First-principles data

Ti4CuAlN2 (P-6m2, #187) | r2SCAN | states at the Fermi level 0.53 per eV per atom
ScNiPtZn (F-43m) | r2SCAN | states at the Fermi level 0.57 per eV per atom
Hf2NiAs (P21/m, #11) | r2SCAN | states at the Fermi level 0.54 per eV per atom
VWP2 (P-3m1, #164) | r2SCAN | states at the Fermi level 0.47 per eV per atom